MnCoSn2O6 (No. 146); DFT-PBEsol (remark: not the ground state); largest single-site spin moment (m_max) 4.271 Bohr magnetons
CdMn3Se4 (No. 156), under +2.4% of biaxial strain in the (0001) plane; DFT (LDA); largest single-site spin moment (m_max) 4.250 Bohr magnetons